Computed values

At the HSE06+D3(BJ) level, Nb2SSeTe2 [P3m1] (P3m1 order with 8% unlike pairs) shows a N(E) within ~0.4 eV of E$_F$ of 0.564 states/eV per atom.